DFT results

[hybrid DFT (HSE06)] O_i near SiO₂/4H-SiC on the polar (0001) and (0001̄) faces (model 3), 4.6 Å into the 4H-SiC from interface 1, the Si face, (0001), of 4H-SiC against SiO2, bonded to 1 C + 1 Si at charge 0, bonded to 3 Si at charge -2 (remark: one site in one model; this method missed its lab check): isotropic Si-29 hyperfine coupling constant of the atom with the largest spin density, charge state -1 = -72.8 MHz